Relaxed structures from a DFT study of Mn at the coincidence interface of Rh(111) with N-terminated wurtzite AlN(000-1)

They can include metastable forms and reference structures, such as a clean host or a free molecule. Learned potentials proposed many of the starting structures, and made any amorphous part.

A periodic cell (Al36MnN36Rh83, net moment 3.3 μB), relaxed in r2SCAN with the first 30 atoms held:
156
Lattice="8.0621 4.6547 0 -8.0621 4.6547 0 0 0 25.6194" pbc="T T T"
N -0.891 1.541 21.264
N -3.59 3.099 21.264
N 1.785 3.099 21.264
N -6.266 4.657 21.264
N -0.891 4.657 21.264
N 4.484 4.657 21.264
N -3.579 6.196 21.264
N 1.796 6.196 21.264
N -0.902 7.754 21.264
Al -2.676 1.566 21.894
Al 2.699 1.566 21.894
Al -0.02 3.099 21.894
Al 5.354 3.098 21.894
Al -2.676 4.632 21.894
Al 2.699 4.632 21.894
Al 0.011 6.221 21.894
Al 2.667 7.753 21.894
Al 0.012 9.287 21.894
Rh -1.791 3.099 24.238
Rh 3.584 3.099 24.238
Rh 0.897 7.754 24.238
Rh -0.451 0.773 24.287
Rh -4.474 3.101 24.287
Rh 0.9 3.101 24.287
Rh -5.821 5.422 24.287
Rh -3.138 5.429 24.287
Rh -0.447 5.422 24.287
Rh 2.237 5.428 24.287
Rh 4.928 5.422 24.287
Rh -1.787 7.756 24.287
Rh -3.124 2.306 0.845
Rh -0.442 2.341 0.845
Rh 2.251 2.307 0.843
Rh -7.187 4.647 0.845
Rh -1.813 4.647 0.845
Rh 3.562 4.647 0.843
Rh -3.13 6.996 0.843
Rh -0.437 6.961 0.845
Rh 2.246 6.995 0.846
Rh 0.896 4.648 0.857
Rh 6.268 4.649 0.858
Rh -4.48 4.651 0.858
Rh -1.787 1.547 3.033
Rh 0.892 1.546 3.03
Rh -5.826 3.879 3.034
Rh -3.138 3.869 3.033
Rh -0.452 3.879 3.033
Rh 2.237 3.869 3.035
Rh 4.922 3.879 3.035
Rh -4.474 6.202 3.034
Rh -1.791 6.201 3.03
Rh 0.9 6.201 3.033
Rh 3.582 6.204 3.03
Rh -0.451 8.524 3.034
Rh -0.454 0.768 5.241
Rh -4.482 3.102 5.242
Rh -1.794 3.098 5.225
Rh 0.894 3.095 5.228
Rh 3.581 3.098 5.237
Rh -5.827 5.427 5.225
Rh -3.135 5.428 5.228
Rh -0.447 5.423 5.241
Rh 2.239 5.426 5.225
Rh 4.92 5.426 5.228
Rh -1.795 7.751 5.226
Rh 0.893 7.752 5.227
Rh -3.14 2.322 7.421
Rh -0.45 2.321 7.421
Rh 2.234 2.326 7.428
Rh -7.159 4.649 7.422
Rh -4.481 4.645 7.429
Rh 3.585 4.648 7.428
Rh -1.794 4.65 7.421
Rh 0.888 4.65 7.429
Rh 6.271 4.653 7.429
Rh -3.14 6.973 7.428
Rh -0.457 6.986 7.421
Rh 2.232 6.967 7.422
Rh -1.762 1.538 9.616
Rh 0.899 1.551 9.631
Rh -3.162 3.847 9.615
Rh 2.235 3.844 9.625
Rh -5.833 3.906 9.614
Rh -0.462 3.906 9.615
Rh 4.897 3.889 9.625
Rh -4.456 6.214 9.625
Rh -1.803 6.204 9.631
Rh 0.923 6.19 9.614
Rh 3.58 6.192 9.631
Rh -0.477 8.505 9.614
Rh -1.797 3.096 11.713
Rh 0.891 7.752 11.71
Rh -0.394 0.664 11.808
Rh -4.606 3.098 11.81
Rh 0.763 3.087 11.802
Rh -3.067 5.318 11.801
Rh 2.305 5.32 11.78
Rh -5.772 5.539 11.78
Rh -0.39 5.529 11.809
Rh 4.977 5.539 11.802
Rh -1.924 7.743 11.781
Mn 3.577 3.098 12.023
N -0.01 0.013 13.828
N 2.69 1.556 13.814
N -5.354 3.094 13.83
N 0.018 3.096 13.839
N 5.361 3.095 13.815
N 2.693 4.639 13.813
N -2.698 4.665 13.837
N -0.015 6.182 13.829
N 5.363 6.183 13.838
Al -0.902 1.552 14.374
Al -3.576 3.097 14.374
Al 1.781 3.098 14.398
Al -0.901 4.641 14.374
Al -6.267 4.652 14.356
Al 4.483 4.656 14.398
Al -3.581 6.191 14.397
Al 1.791 6.194 14.356
Al -0.903 7.753 14.357
N -0.9 1.552 16.283
N -3.577 3.097 16.284
N 1.797 3.098 16.293
N -6.272 4.647 16.27
N -0.9 4.643 16.284
N 4.475 4.643 16.293
N -3.587 6.205 16.293
N 1.789 6.202 16.27
N -0.895 7.753 16.27
Al -0.002 3.098 16.873
Al -2.688 4.648 16.873
Al 2.684 4.653 16.875
Al -5.378 6.196 16.875
Al -0.001 6.2 16.86
Al 5.375 6.201 16.873
Al -2.683 7.752 16.875
Al 2.688 7.752 16.86
Al -0.001 9.305 16.86
N -0.001 3.098 18.773
N -2.687 4.649 18.773
N 2.687 4.65 18.773
N -5.375 6.2 18.773
N 0.001 6.203 18.765
N 5.375 6.202 18.773
N -2.687 7.753 18.773
N 2.686 7.753 18.765
N 0.001 9.303 18.765
Al -0.894 1.544 19.36
Al -3.587 3.098 19.36
Al 1.789 3.098 19.361
Al -6.27 4.65 19.36
Al -0.894 4.653 19.36
Al 4.48 4.652 19.361
Al -3.582 6.199 19.361
Al 1.792 6.201 19.36
Al -0.896 7.753 19.36

A periodic cell (Al36MnN36Rh83, net moment 2.4 μB), relaxed in r2SCAN with the first 30 atoms held:
156
Lattice="8.0621 4.6547 0 -8.0621 4.6547 0 0 0 25.6194" pbc="T T T"
N -0.891 1.541 21.264
N -3.59 3.099 21.264
N 1.785 3.099 21.264
N -6.266 4.657 21.264
N -0.891 4.657 21.264
N 4.484 4.657 21.264
N -3.579 6.196 21.264
N 1.796 6.196 21.264
N -0.902 7.754 21.264
Al -2.676 1.566 21.894
Al 2.699 1.566 21.894
Al -0.02 3.099 21.894
Al 5.354 3.098 21.894
Al -2.676 4.632 21.894
Al 2.699 4.632 21.894
Al 0.011 6.221 21.894
Al 2.667 7.753 21.894
Al 0.012 9.287 21.894
Rh -1.791 3.099 24.238
Rh 3.584 3.099 24.238
Rh 0.897 7.754 24.238
Rh -0.451 0.773 24.287
Rh -4.474 3.101 24.287
Rh 0.9 3.101 24.287
Rh -5.821 5.422 24.287
Rh -3.138 5.429 24.287
Rh -0.447 5.422 24.287
Rh 2.237 5.428 24.287
Rh 4.928 5.422 24.287
Rh -1.787 7.756 24.287
Rh -3.124 2.307 0.844
Rh -0.442 2.342 0.844
Rh 2.25 2.308 0.843
Rh -7.188 4.649 0.844
Rh -1.812 4.647 0.844
Rh 3.561 4.647 0.845
Rh -3.13 6.997 0.845
Rh -0.436 6.962 0.844
Rh 2.245 6.997 0.845
Rh 0.894 4.65 0.856
Rh -4.481 4.651 0.857
Rh 6.269 4.65 0.856
Rh -1.788 1.549 3.034
Rh 0.894 1.549 3.028
Rh -5.828 3.88 3.032
Rh -3.139 3.87 3.031
Rh -0.453 3.88 3.033
Rh 2.236 3.871 3.034
Rh 4.922 3.881 3.033
Rh -4.473 6.202 3.035
Rh -1.794 6.204 3.026
Rh 0.899 6.205 3.034
Rh 3.581 6.203 3.027
Rh -0.452 8.525 3.032
Rh -0.452 0.775 5.23
Rh -4.484 3.099 5.228
Rh -1.795 3.099 5.226
Rh 0.89 3.099 5.236
Rh 3.578 3.1 5.226
Rh -5.828 5.429 5.226
Rh -3.138 5.428 5.231
Rh -0.452 5.429 5.226
Rh 2.236 5.428 5.228
Rh 4.92 5.428 5.235
Rh -1.796 7.755 5.228
Rh 0.891 7.757 5.232
Rh -3.142 2.333 7.422
Rh -0.453 2.323 7.431
Rh 2.229 2.33 7.422
Rh -7.166 4.648 7.409
Rh -4.486 4.653 7.436
Rh -1.799 4.658 7.402
Rh 0.889 4.653 7.437
Rh 3.586 4.654 7.418
Rh 6.268 4.652 7.436
Rh -3.144 6.977 7.42
Rh -0.458 6.979 7.424
Rh 2.235 6.972 7.421
Rh -1.761 1.545 9.619
Rh 0.893 1.559 9.638
Rh -5.841 3.91 9.612
Rh -3.153 3.855 9.613
Rh -0.451 3.894 9.627
Rh 2.214 3.852 9.61
Rh 4.913 3.907 9.615
Rh -4.453 6.202 9.616
Rh -1.794 6.198 9.631
Rh 0.925 6.2 9.619
Rh 3.583 6.204 9.63
Rh -0.467 8.506 9.612
Rh -1.804 3.095 11.71
Rh 3.567 3.101 11.707
Rh 0.895 7.766 11.711
Rh -0.406 0.675 11.804
Rh -4.605 3.101 11.814
Rh -3.077 5.326 11.81
Rh 2.284 5.32 11.794
Rh -5.768 5.54 11.796
Rh -0.392 5.547 11.806
Rh 4.976 5.527 11.815
Rh -1.922 7.752 11.822
Mn 0.701 3.104 11.91
N -0.008 0.009 13.827
N -5.355 3.093 13.835
N 0.041 3.092 13.823
N -2.692 4.661 13.831
N 2.67 4.651 13.828
N -5.392 6.193 13.831
N -0.012 6.179 13.837
N 5.364 6.182 13.836
N -2.665 7.748 13.841
Al -0.897 1.549 14.373
Al -3.577 3.095 14.375
Al 1.81 3.094 14.425
Al -6.272 4.643 14.369
Al -0.894 4.637 14.373
Al 4.474 4.639 14.371
Al -3.588 6.202 14.37
Al 1.787 6.2 14.37
Al -0.887 7.75 14.375
N -0.897 1.55 16.281
N -3.575 3.096 16.283
N 1.798 3.096 16.307
N -6.272 4.642 16.28
N -0.897 4.639 16.282
N 4.474 4.641 16.282
N -3.587 6.204 16.281
N 1.79 6.203 16.281
N -0.887 7.751 16.284
Al -0.003 3.095 16.877
Al -2.687 4.65 16.867
Al 2.689 4.654 16.878
Al -5.372 6.191 16.877
Al 0 6.196 16.867
Al 5.374 6.196 16.867
Al -2.684 7.75 16.866
Al 2.69 7.75 16.866
Al 0 9.304 16.868
N -0.001 3.097 18.775
N -2.686 4.649 18.77
N 2.689 4.65 18.776
N -5.373 6.199 18.775
N 0.001 6.2 18.77
N 5.376 6.2 18.769
N -2.687 7.752 18.77
N 2.688 7.752 18.769
N 0.001 9.304 18.77
Al -0.895 1.543 19.361
Al -3.584 3.097 19.358
Al 1.79 3.097 19.36
Al -6.269 4.649 19.361
Al -0.894 4.651 19.361
Al 4.482 4.651 19.36
Al -3.58 6.198 19.36
Al 1.793 6.2 19.36
Al -0.897 7.752 19.358

A periodic cell (Al36MnN36Rh83, net moment 2.5 μB), relaxed in r2SCAN with the first 30 atoms held:
156
Lattice="8.0621 4.6547 0 -8.0621 4.6547 0 0 0 25.6194" pbc="T T T"
N -0.891 1.541 21.264
N -3.59 3.099 21.264
N 1.785 3.099 21.264
N -6.266 4.657 21.264
N -0.891 4.657 21.264
N 4.484 4.657 21.264
N -3.579 6.196 21.264
N 1.796 6.196 21.264
N -0.902 7.754 21.264
Al -2.676 1.566 21.894
Al 2.699 1.566 21.894
Al -0.02 3.099 21.894
Al 5.354 3.098 21.894
Al -2.676 4.632 21.894
Al 2.699 4.632 21.894
Al 0.011 6.221 21.894
Al 2.667 7.753 21.894
Al 0.012 9.287 21.894
Rh -1.791 3.099 24.238
Rh 3.584 3.099 24.238
Rh 0.897 7.754 24.238
Rh -0.451 0.773 24.287
Rh -4.474 3.101 24.287
Rh 0.9 3.101 24.287
Rh -5.821 5.422 24.287
Rh -3.138 5.429 24.287
Rh -0.447 5.422 24.287
Rh 2.237 5.428 24.287
Rh 4.928 5.422 24.287
Rh -1.787 7.756 24.287
Rh -3.123 2.308 0.845
Rh -0.441 2.344 0.846
Rh 2.251 2.309 0.846
Rh -7.187 4.65 0.844
Rh -1.811 4.649 0.845
Rh 3.562 4.649 0.845
Rh -3.129 6.997 0.845
Rh -0.436 6.964 0.846
Rh 2.246 6.997 0.845
Rh -4.479 4.651 0.857
Rh 0.894 4.651 0.858
Rh 6.27 4.652 0.857
Rh -1.787 1.551 3.033
Rh 0.896 1.552 3.027
Rh -5.826 3.882 3.034
Rh -3.138 3.871 3.033
Rh -0.451 3.882 3.038
Rh 2.238 3.872 3.034
Rh 4.924 3.883 3.033
Rh -4.47 6.204 3.038
Rh -1.791 6.207 3.026
Rh 0.901 6.206 3.032
Rh 3.581 6.204 3.033
Rh -0.449 8.529 3.037
Rh -0.447 0.772 5.225
Rh -4.477 3.105 5.234
Rh -1.79 3.104 5.233
Rh 0.893 3.103 5.234
Rh 3.58 3.107 5.231
Rh -5.829 5.433 5.232
Rh -3.14 5.435 5.223
Rh -0.45 5.431 5.232
Rh 2.241 5.433 5.229
Rh 4.929 5.433 5.232
Rh -1.793 7.754 5.235
Rh 0.896 7.755 5.232
Rh -3.137 2.337 7.429
Rh -0.45 2.33 7.433
Rh 2.231 2.338 7.429
Rh -7.162 4.657 7.423
Rh -4.48 4.659 7.438
Rh -1.788 4.658 7.421
Rh 0.893 4.657 7.441
Rh 3.59 4.662 7.423
Rh 6.273 4.657 7.439
Rh -3.141 6.979 7.421
Rh -0.453 6.983 7.431
Rh 2.24 6.978 7.424
Rh -1.756 1.555 9.622
Rh 0.894 1.559 9.633
Rh -5.833 3.91 9.614
Rh -3.144 3.859 9.617
Mn -0.453 3.905 9.63
Rh 2.216 3.86 9.617
Rh 4.919 3.908 9.616
Rh -4.445 6.206 9.617
Rh -1.783 6.192 9.636
Rh 0.922 6.198 9.63
Rh 3.584 6.208 9.636
Rh -0.465 8.512 9.617
Rh -1.77 3.126 11.706
Rh 3.582 3.112 11.713
Rh 0.895 7.781 11.72
Rh -0.392 0.695 11.806
Rh -4.599 3.107 11.811
Rh 0.794 3.118 11.803
Rh -3.073 5.336 11.804
Rh 2.295 5.337 11.808
Rh -5.756 5.537 11.815
Rh -0.394 5.564 11.824
Rh 4.986 5.554 11.821
Rh -1.907 7.773 11.812
N -0.012 0.007 13.826
N 0.005 3.093 13.825
N -2.7 4.661 13.828
N 2.672 4.659 13.831
N -5.393 6.178 13.836
N 5.353 6.17 13.844
N -2.672 7.744 13.832
N 2.702 7.745 13.834
N -0.014 6.175 13.852
Al -0.908 1.545 14.372
Al -3.58 3.092 14.372
Al 1.785 3.092 14.368
Al -6.278 4.637 14.375
Al -0.905 4.636 14.378
Al 4.469 4.632 14.378
Al -3.593 6.199 14.373
Al 1.785 6.199 14.378
Al -0.894 7.748 14.375
N -0.903 1.547 16.282
N -3.579 3.094 16.282
N 1.792 3.093 16.279
N -6.278 4.638 16.283
N -0.904 4.638 16.286
N 4.47 4.636 16.286
N -3.59 6.202 16.282
N 1.786 6.202 16.286
N -0.893 7.749 16.284
Al -0.002 3.093 16.868
Al -2.692 4.647 16.869
Al 2.682 4.645 16.869
Al -5.38 6.195 16.866
Al -0.005 6.194 16.867
Al 5.369 6.194 16.866
Al -2.688 7.747 16.869
Al 2.687 7.748 16.869
Al -0.005 9.302 16.869
N -0.002 3.095 18.771
N -2.689 4.647 18.771
N 2.685 4.647 18.771
N -5.376 6.199 18.769
N -0.002 6.199 18.77
N 5.373 6.199 18.77
N -2.689 7.75 18.771
N 2.686 7.751 18.771
N -0.002 9.302 18.771
Al -0.897 1.543 19.358
Al -3.586 3.096 19.358
Al 1.788 3.096 19.359
Al -6.271 4.65 19.358
Al -0.896 4.649 19.358
Al 4.478 4.649 19.358
Al -3.584 6.197 19.358
Al 1.791 6.197 19.358
Al -0.899 7.751 19.358

A periodic cell (Al36MnN36Rh83, net moment 2.7 μB), relaxed in r2SCAN with the first 30 atoms held:
156
Lattice="8.0621 4.6547 0 -8.0621 4.6547 0 0 0 25.6194" pbc="T T T"
N -0.891 1.541 21.264
N -3.59 3.099 21.264
N 1.785 3.099 21.264
N -6.266 4.657 21.264
N -0.891 4.657 21.264
N 4.484 4.657 21.264
N -3.579 6.196 21.264
N 1.796 6.196 21.264
N -0.902 7.754 21.264
Al -2.676 1.566 21.894
Al 2.699 1.566 21.894
Al -0.02 3.099 21.894
Al 5.354 3.098 21.894
Al -2.676 4.632 21.894
Al 2.699 4.632 21.894
Al 0.011 6.221 21.894
Al 2.667 7.753 21.894
Al 0.012 9.287 21.894
Rh -1.791 3.099 24.238
Rh 3.584 3.099 24.238
Rh 0.897 7.754 24.238
Rh -0.451 0.773 24.287
Rh -4.474 3.101 24.287
Rh 0.9 3.101 24.287
Rh -5.821 5.422 24.287
Rh -3.138 5.429 24.287
Rh -0.447 5.422 24.287
Rh 2.237 5.428 24.287
Rh 4.928 5.422 24.287
Rh -1.787 7.756 24.287
Rh -3.123 2.307 0.844
Rh -0.441 2.341 0.846
Rh 2.25 2.306 0.845
Rh -7.188 4.648 0.845
Rh -1.813 4.647 0.844
Rh 3.562 4.646 0.844
Rh -3.13 6.996 0.845
Rh -0.436 6.961 0.844
Rh 2.245 6.996 0.845
Rh -4.48 4.649 0.858
Rh 0.894 4.65 0.858
Rh 6.269 4.649 0.858
Rh -1.788 1.547 3.033
Rh 0.894 1.547 3.032
Rh -5.827 3.879 3.033
Rh -3.136 3.868 3.037
Rh -0.452 3.879 3.032
Rh 2.236 3.869 3.033
Rh 4.92 3.877 3.037
Rh -4.475 6.201 3.032
Rh -1.793 6.202 3.029
Rh 0.9 6.204 3.037
Rh 3.582 6.202 3.027
Rh -0.452 8.524 3.032
Rh -0.448 0.772 5.234
Rh -4.486 3.098 5.232
Rh -1.798 3.1 5.224
Rh 0.893 3.096 5.234
Rh 3.584 3.099 5.223
Rh -5.828 5.427 5.233
Rh -3.139 5.428 5.233
Rh -0.453 5.423 5.233
Rh 2.24 5.422 5.231
Rh 4.925 5.43 5.232
Rh 0.892 7.748 5.223
Rh -1.792 7.752 5.234
Rh -3.143 2.331 7.421
Rh -0.45 2.316 7.425
Rh 2.229 2.325 7.425
Rh 0.894 4.647 7.442
Rh 3.589 4.649 7.42
Rh -7.164 4.654 7.425
Rh -4.485 4.651 7.442
Rh -1.792 4.651 7.425
Rh 6.27 4.652 7.442
Rh -3.139 6.974 7.425
Rh -0.454 6.98 7.425
Rh 2.231 6.969 7.42
Rh -1.752 1.543 9.616
Rh -3.156 3.848 9.617
Rh 2.211 3.837 9.616
Rh -5.846 3.913 9.616
Rh -0.459 3.896 9.618
Rh 4.908 3.901 9.617
Rh -4.461 6.196 9.619
Rh -1.796 6.201 9.638
Rh 0.923 6.201 9.618
Rh 3.579 6.201 9.633
Rh -0.467 8.512 9.618
Mn 0.892 1.546 9.667
Rh -1.783 3.09 11.712
Rh 3.562 3.087 11.713
Rh 0.888 7.769 11.712
Rh -0.416 0.676 11.816
Rh -4.597 3.094 11.809
Rh 0.79 3.114 11.817
Rh -3.071 5.317 11.816
Rh 2.293 5.329 11.809
Rh -5.763 5.504 11.817
Rh -0.393 5.54 11.816
Rh 4.976 5.524 11.809
Rh -1.926 7.747 11.816
N 0 0.009 13.83
N -5.354 3.096 13.834
N 0.013 3.088 13.832
N -2.7 4.668 13.838
N 2.676 4.666 13.832
N -5.39 6.193 13.831
N -0.012 6.18 13.839
N 5.363 6.181 13.833
N -2.665 7.751 13.84
Al -0.901 1.545 14.377
Al -3.576 3.097 14.375
Al 1.792 3.1 14.377
Al -6.269 4.645 14.377
Al -0.901 4.639 14.374
Al 4.474 4.642 14.374
Al -3.59 6.208 14.374
Al 1.787 6.206 14.374
Al -0.887 7.752 14.374
N -0.9 1.549 16.284
N -3.576 3.097 16.284
N 1.796 3.099 16.285
N -6.272 4.644 16.284
N -0.9 4.641 16.284
N 4.474 4.643 16.283
N -3.588 6.207 16.284
N 1.788 6.207 16.283
N -0.888 7.753 16.284
Al 0.001 3.096 16.869
Al -2.689 4.651 16.868
Al 2.685 4.652 16.869
Al -5.376 6.2 16.869
Al -0.001 6.198 16.867
Al 5.373 6.197 16.869
Al -2.684 7.752 16.867
Al 2.691 7.752 16.869
Al 0 9.305 16.87
N 0 3.098 18.771
N -2.687 4.65 18.771
N 2.688 4.65 18.771
N -5.375 6.202 18.771
N 0 6.201 18.77
N 5.375 6.201 18.771
N -2.687 7.753 18.77
N 2.688 7.753 18.771
N 0.001 9.304 18.771
Al -0.894 1.544 19.359
Al -3.585 3.098 19.359
Al 1.79 3.098 19.359
Al -6.269 4.651 19.359
Al -0.895 4.651 19.358
Al 4.48 4.651 19.359
Al -3.582 6.2 19.358
Al 1.793 6.2 19.359
Al -0.897 7.753 19.358

A slab (Al36MnN36Rh84, net moment 4.3 μB), relaxed in r2SCAN with the first 30 atoms held:
157
Lattice="8.0621 4.6547 0 -8.0621 4.6547 0 0 0 36.51" pbc="T T F"
N -0.891 1.541 13.892
N -3.589 3.099 13.892
N 1.785 3.099 13.892
N -6.266 4.657 13.892
N -0.891 4.657 13.892
N 4.484 4.657 13.892
N -3.578 6.196 13.892
N 1.796 6.196 13.892
N -0.902 7.754 13.892
Al -2.676 1.566 14.522
Al 2.699 1.566 14.522
Al -0.02 3.099 14.522
Al 5.354 3.098 14.522
Al -2.675 4.632 14.522
Al 2.699 4.632 14.522
Al 0.012 6.221 14.522
Al 2.667 7.753 14.522
Al 0.012 9.287 14.522
Rh -0.451 0.773 16.915
Rh -4.474 3.101 16.915
Rh -1.79 3.099 16.866
Rh 0.9 3.101 16.915
Rh 3.584 3.099 16.866
Rh -5.821 5.422 16.915
Rh -3.138 5.429 16.915
Rh -0.447 5.422 16.915
Rh 2.237 5.428 16.915
Rh 4.928 5.422 16.915
Rh -1.787 7.756 16.915
Rh 0.897 7.754 16.866
Mn -1.779 6.182 5.202
N -2.648 4.74 6.422
N -0.095 6.214 6.421
N -2.648 7.688 6.418
N -5.382 3.114 6.498
N -0.006 3.113 6.544
N -2.689 1.559 6.625
N 2.68 4.66 6.625
N -0.006 0.01 6.692
N 2.68 1.562 6.69
Al -3.611 3.187 6.888
Al 4.521 4.581 6.943
Al 1.731 6.272 6.888
Al -0.863 1.621 7.017
Al 1.714 3.108 7.016
Al -6.242 4.606 7.008
Al -0.867 4.603 7.055
Al -3.582 6.208 7.094
Al -0.9 7.756 7.094
N -3.561 3.11 8.882
N 4.486 4.641 8.891
N 1.773 6.19 8.882
N -0.901 1.536 8.955
N 1.805 3.1 8.955
N -6.275 4.661 8.952
N -0.899 4.659 8.97
N -3.581 6.205 8.982
N -0.897 7.755 8.982
Al 2.697 7.739 9.421
Al 0.002 0.001 9.517
Al 2.684 1.55 9.516
Al 0 3.101 9.481
Al 5.372 3.105 9.521
Al -2.682 4.641 9.506
Al 2.688 4.662 9.468
Al 0.008 6.195 9.506
Al 5.366 6.209 9.469
N 0.001 3.097 11.407
N 5.371 3.104 11.423
N -2.688 4.646 11.419
N 2.693 4.654 11.395
N -5.374 6.203 11.424
N 0.006 6.204 11.419
N 5.37 6.203 11.395
N 2.69 7.749 11.375
N 0.003 9.305 11.424
Al -0.897 1.547 11.971
Al -3.591 3.096 11.969
Al 1.79 3.103 11.971
Al -6.263 4.645 11.97
Al -0.892 4.65 11.973
Al 4.478 4.659 11.979
Al -3.582 6.198 11.98
Al 1.8 6.204 11.969
Al -0.895 7.754 11.98
Rh -3.124 2.305 19.093
Rh -0.442 2.34 19.093
Rh 2.25 2.305 19.093
Rh -7.188 4.647 19.093
Rh -4.48 4.649 19.105
Rh -1.813 4.647 19.093
Rh 0.894 4.649 19.105
Rh 3.562 4.646 19.093
Rh 6.269 4.649 19.105
Rh -3.129 6.995 19.093
Rh -0.437 6.96 19.093
Rh 2.245 6.995 19.093
Rh -1.786 1.546 21.281
Rh 0.893 1.546 21.276
Rh -5.83 3.879 21.281
Rh -3.141 3.865 21.281
Rh -0.455 3.879 21.281
Rh 2.234 3.865 21.281
Rh 4.92 3.879 21.281
Rh -4.474 6.2 21.281
Rh -1.795 6.2 21.276
Rh 0.901 6.2 21.281
Rh 3.58 6.2 21.276
Rh -0.454 8.52 21.281
Rh -0.451 0.77 23.478
Rh -4.482 3.096 23.478
Rh -1.795 3.096 23.478
Rh 0.893 3.096 23.478
Rh 3.58 3.096 23.478
Rh -5.827 5.424 23.478
Rh -3.138 5.425 23.478
Rh -0.452 5.424 23.478
Rh 2.236 5.425 23.478
Rh 4.922 5.424 23.478
Rh -1.794 7.751 23.478
Rh 0.893 7.751 23.478
Rh -3.139 2.321 25.683
Rh -0.451 2.32 25.682
Rh 2.236 2.321 25.683
Rh -7.169 4.648 25.683
Rh -4.482 4.648 25.683
Rh -1.794 4.648 25.683
Rh 0.892 4.648 25.683
Rh 3.581 4.648 25.683
Rh 6.267 4.648 25.683
Rh -3.138 6.975 25.682
Rh -0.451 6.976 25.683
Rh 2.236 6.975 25.682
Rh -1.795 1.545 27.862
Rh 0.893 1.545 27.862
Rh -5.826 3.872 27.862
Rh -3.138 3.873 27.862
Rh -0.451 3.872 27.862
Rh 2.236 3.873 27.862
Rh 4.924 3.872 27.862
Rh -4.483 6.2 27.862
Rh -1.795 6.199 27.862
Rh 0.892 6.2 27.862
Rh 3.58 6.2 27.862
Rh -0.451 8.527 27.862
Rh -0.454 0.767 30.015
Rh -4.485 3.095 30.015
Rh -1.798 3.095 30.015
Rh 0.89 3.095 30.015
Rh 3.577 3.095 30.015
Rh -5.829 5.422 30.015
Rh -3.141 5.422 30.015
Rh -0.454 5.422 30.015
Rh 2.234 5.422 30.015
Rh 4.921 5.422 30.015
Rh -1.798 7.75 30.015
Rh 0.89 7.749 30.015
